clean Rh(111), surface Rh atom (bonded to 9 Rh, and to O of the adsorbate; 0.1 Å above the adsorbate-free surface's top heavy atom; one of 2 alike) beside intact adsorbed hexafluoroacetylacetone (enol), at a coverage of 1.01/nm²; r2SCAN+rVV10; shortest bond length Rh-Rh: 2.66 Å; longest bond length Rh-Rh: 2.74 Å; bond length Rh-O (to the adsorbate): 2.36 Å